With HSE06, we obtain for an Ir substitutional on Si in zircon-type ZrSiO4 (with the pure elements as reservoirs) (remark: an unsure finite-size correction; a hybrid suits this metal reservoir poorly; not checked against measurements) a formation energy at the VBM for charge state -5 of 34.65 eV.
Calculations on dissociation of adsorbed H2 into 2 adsorbed H on Ir(111) precovered with 2.5 N,N'-dimethylacetamidinate per nm² (1.61 nm² cell, Me-amd: N,N'-dimethylacetamidinate) with optB88-vdW//rev-vdW-DF2 (remark: the same calculation in rev-vdW-DF2 missed its lab check on clean surfaces' barriers; the saddle is mainly another motion than the bond's breaking) yield an E_a from the adsorbed reactant of 0.26 eV, a reverse reaction barrier with respect to separately adsorbed products of 1.04 eV and a saddle-point energy with respect to the gaseous reactant of 0.13 eV.
With HSE06, we obtain for a Mg substitutional on Hf paired with a F substitutional on O in o-HfO2 (No. 29) (charge 0, spin 1/2, on the O site with 3 Hf at a mean 2.10 Å, about C1 symmetry, nucleus: O with 3 Hf at 2.05 to 2.14 Å, 2.76 Å from the atom with the most spin) (remark: this charge is never the stable one; the electron may be partly the host's own) an oxygen-17 hyperfine interaction tensor eigenvalue closest to zero of -1.23 MHz, an intermediate-magnitude principal value of the ¹⁷O hyperfine tensor of -1.33 MHz, a largest-magnitude principal value of the ¹⁷O hyperfine tensor of -14.1 MHz and a core-polarisation term of the isotropic ¹⁷O HFCC of 3.31 MHz.
Calculations on Si-site B complexed with H in the vicinity of the Si(001)–Si3N4 interface (0.7 Å into the Si from interface 1) with r2SCAN (remark: one site in one model; this method missed its lab check) yield a bond length Si-H (q = 0) of 1.490 Å, an ω_e of the Si-H stretch, charge state 0 of 2181 cm⁻¹, an anharmonic Si-H stretch LVM frequency, charge state 0 of 2117 cm⁻¹, a harmonic Si–D stretching frequency, charge state 0 of 1569 cm⁻¹ and a ν_anh(Si-D), charge 0 of 1536 cm⁻¹.
Calculations on the reaction N-H* + MgCp2 → N-Mg(C5H5)* + CpH (first ligand exchange) on α-cristobalite SiO2(101) functionalized with 4.9 NH2 groups per square nanometer (1.63 nm² cell) with HSE06-D3(BJ)//r2SCAN+rVV10 with a ωB97M-V cluster correction (remark: not checked against measurements; a ligand has slipped in that state; the surface is metastable, as it has a lower form) yield a reactant E_ad (negative for exothermic adsorption) of -1.04 eV.
Calculations on MoBr4 on NH-precovered Mo(110) (10.7 NH/nm²) (1.12 nm² cell) with rev-vdW-DF2 (remark: this method missed its lab check on clean surfaces; an adsorbed state may be short-lived; it may split as it lands; the clean surface was searched harder than the layer) yield a coverage-induced change in adsorption energy from the clean surface (positive if weaker) of 3.22 eV.
With r2SCAN+rVV10 on rev-vdW-DF2 geometries, we obtain for an ordered monolayer of the phosphonic acid C11H23O3P (R-PO(OH)2 → RPO3H* + H*, R = undec-10-enyl, H* on a surface anion) on bare GaN(10-10) (2.43 molecules per nm², 2 per cell) (remark: not checked against measurements; protons moved, so the layer isn't quite the equation's product) a per-molecule reaction energy ΔE_r (from the uncoated surface and gaseous reactant, ΔE_r < 0 favorable) of -6.26 eV.
With RPBE on rescaled rev-vdW-DF2 geometries, we obtain for B migration (inward) at tetragonal WSi2(112) (Si termination) (1.2 B atoms/nm², from its most stable site on the surface to that up to 2.15 Å deep) (remark: not checked against measurements; metastable, as a structure with a displaced host atom lies lower; not the effective barrier, as the route passes a lower minimum that would trap the atom) an energy of the saddle point relative to the starting site, without zero-point energy of 0.18 eV.
Calculations on the vapor-phase oxidative addition (OA) step RhH(CO)3 + H2S → RhH2(SH)(CO)3 with ωB97X-D3(BJ) (remark: the path may end in a higher isomer of the product) yield a Hirshfeld partial charge on Rh in the reaction product of 0.23 e.
With HSE06 + one-dimensional multiphonon theory, we obtain for a native Si interstitial paired with a substitutional Sb atom in diamond cubic Si (net spin 0 μB at charge +3 and 1 μB at charge +2, in a metastable form at charge +2) (remark: the pair isn't bound at some charges; the carrier changes its orbital on the way; such values missed their lab check badly, and real capture can be far faster) a σ_p(T = 300 K) for direct multiphonon capture of a hole at a defect of charge +2 of 5.4e-18 cm², a σ_p(T = 150 K) for direct multiphonon capture of a hole at a defect of charge +2 of 1.2e-18 cm², a σ_p(T = 450 K) for direct multiphonon capture of a hole at a defect of charge +2 of 9.9e-18 cm², a hole capture coefficient C_p at 300 K by direct multiphonon capture, initial charge state +2 of 8.4e-11 cm³/s and a thermal activation energy of σ_p near 300 K, hole capture by the defect in charge state +2 of 0.04 eV.
Calculations on the gas-phase protolysis TiI4 + HBr → TiBrI3 + HI with PBE0-D3(BJ)//ωB97X-D3(BJ) (remark: the same calculation in ωB97M-V missed its lab check on activation energies) yield a Δ‡H at 298 K (singlet PES, referenced to separated reactants) of 36.4 kJ mol⁻¹.
Calculations on an Ag substitutional on Mo in molybdenite (MoS2) (No. 194) with DD-RSH-CAM (remark: less sure for a partly filled d or f shell; a charge may not be stable) yield a transition level ε(−/2−) measured from the VBM of 1.08 eV and a transition level ε(−/2−) measured down from the CBM of 0.30 eV.
Calculations on a N substitutional on O paired with a Ca substitutional on Al in α-Al2O3 (charge -1, spin 1/2, about C1 symmetry, nucleus: Al with 1 N at 1.86 Å and 5 O at 1.87 to 2.01 Å, 1.86 Å from the atom with the most spin) with r2SCAN on HSE06 geometries (remark: the isotropic part lacks core polarization) yield an a_iso(²⁷Al) of -35.9 MHz and a ²⁷Al dipolar hyperfine coupling b (A_∥ = a_iso + 2b) of 0.62 MHz.
Calculations on an ordered alloy formed by replacing 1 out of every 16 Ru atoms with Se in Ru (No. 194) (neutral Ru15Se cell of symmetry Pm, in tension along [0001], other stresses relaxed) with PBEsol (remark: the cell distorts with no load, and only one orientation of that was followed) yield a true tensile stress σ at ε = 1% of 4.24 GPa, a true tensile stress σ at ε = 2.5% of 10.5 GPa, a true tensile stress σ at ε = 5% of 20.0 GPa, a true tensile stress σ at ε = 7.5% of 27.3 GPa, a true tensile stress σ at ε = 8.8% of 29.8 GPa and a true tensile stress σ at ε = 10% of 31.4 GPa.
Calculations on planar-constrained hexagonal h-AlN with 8.33% of the cations replaced by Zn and 8.33% by Ti (clamped to the wurtzite phase's (0001) plane at +3% biaxial strain, one quasi-random Al40Zn4Ti4N48 cell) with LDA (remark: the same calculation in HSE06 missed its lab check) yield a theoretical energy band gap (counting any defect levels) of 1.2 eV.
With HSE06 ΔSCF on r2SCAN+rVV10 geometries, we obtain for a C atom (in C6H17N2Si; bonded to 3 H and N; C-N 1.50 Å; one of 3 alike) of reacted SiMe2(NMe2)2 (split into C6H17N2Si (on N and Si) and H (on N)) on pristine (0001) facet of β-phase Si3N4 (coverage 0.67 per nm²) (remark: its lab check passed, but had no case like this; the surface is metastable, as it has a lower form; other products may be lower) a C 1s core-level binding energy (CLBE, from the surface's pre-adsorption vacuum level, aligned to one measured peak) of 291.68 eV.
With rev-vdW-DF2, we obtain for the surface reaction MoF5* + Si* → MoF4* + SiF* on the Si-terminated Mo5Si3(110) surface (remark: this method missed its lab check; a much lower path may exist) an activation energy E_a (reference: reactants adsorbed separately) of 1.27 eV.
With r2SCAN molecular dynamics, we obtain for a recoiling B atom in BN (hexagonal BN structure, bonded to 3 N, 192-atom cell at 0 K, at r2SCAN+rVV10's lattice, kicked along [-0.46 -0.54 1 -0.4], 46° from pointing at a bonded neighbour, on a line that passes 1.0 Å from the N atom 1.0 Å ahead) (remark: not checked against measurements; from the kinematics of one head-on collision with a free atom) a threshold Xe ion energy for any lasting displacement damage of 84.3 eV and a threshold electron energy for any lasting knock-on damage of 106 keV.
With r2SCAN on r2SCAN+rVV10 geometries, we obtain for the adsorbed product of the step O-H* + Ti(NMe2)4 → O-Ti(NMe2)3* + HNMe2 on hydroxylated monoclinic ZrO2(-111), with 4.5 bridging OH per nm² (coverage 0.75 per nm²) (remark: the product may have lower forms) an adsorbate-induced vacuum level shift relative to the adsorbate-free surface of -0.29 eV.
Calculations on the reaction AlH2(acac)* → AlH(acac)* + H* on Al-terminated NiAl(100) (acac: acetylacetonate) with RPBE//rev-vdW-DF2 (remark: a bond is so stretched that an adsorbate may be little more than its pieces) yield an E_a from the adsorbed reactant of 0.33 eV.
With HSE06 on r2SCAN geometries, we obtain for diamond (Fd-3m) with Ga on 0.781% of the C sites (1.4×10²¹ cm⁻³) (periodic array of neutral dopants, at the undoped r2SCAN lattice, no spin-orbit coupling) (remark: not checked against measurements; its carriers are neither clearly free nor bound; the valence band edge is ill-defined) a theoretical ⟨E⟩ − E_v of the majority-spin impurity band in the bandgap of 0.13 eV, a theoretical E_min − E_VBM for the majority-spin impurity band in the gap of -0.05 eV, a theoretical highest energy of the dopant-induced gap band in the majority spin channel with respect to the VBM of 0.42 eV, an electron occupancy of the in-gap impurity band in the majority-spin channel of 100 %, an in-gap IB weight on Ga (majority spin, ↑) of 18 % and a projection of the spin-up (majority) in-gap impurity band onto the atoms adjacent to Ga of 26 %.
Calculations on the Br2-induced oxidation in water of the Cd–S linkage in a Cd(OH)(H2O)2–SH cluster representing CdS (3 further explicit waters, etchant at 1 mol/L, multistep oxidation) with LC-ωPBE-D3(BJ)/SMD//B3LYP-D4 (remark: this method missed its lab check; the metal has fewer neighbors than in many solids, so may react far more easily than its film; the metal may hold too few waters; ωB97M-V's barriers on metals are below measured ones) yield a Δ‡G at 25 °C (greatest increase from the reactants or any preceding local minimum) of 42.4 kJ mol⁻¹ and a common logarithm of the transition-state theory (TST) rate per bond per second in 1 molar etchant at 25 °C of 5.4.
Calculations on AbA BcB-stacked Janus bilayer MoSSe (S-Mo-Se/Se-Mo-S) (at -4% biaxial strain, sites lettered from the bottom, anions in capitals) with r2SCAN+rVV10 (remark: not checked against measurements) yield a sheet density of electrons donated by the lower layer to the upper layer of 0.60 ×10¹² cm⁻².
Calculations on the first transition state (TS1) for HF2⁻ attack on Ge(OH)3-OGe(OH)3 (a cluster representing GeO2) leading to Ge–O bond rupture in water (2 further explicit waters, etchant at 1 mol/L, associative path; at this point: Ge-F forms and H transfer) with B3LYP-D4/C-PCM yield an interatomic distance r(Ge-O) for the bond to the departing group of 1.780 Å, an imaginary frequency magnitude of 98 cm⁻¹, a forming Ge–F bond distance of 2.267 Å and an angle θ between the incipient bond and the bond to the leaving group (LG) of 85 °.